First-principles data

[r²SCAN] Mg21Ta10N30 in P-1: calculated minimum direct band gap = 0.38 eV
[HSE06] EuSbO4 in P21/c: calculated minimum direct band gap = 3.58 eV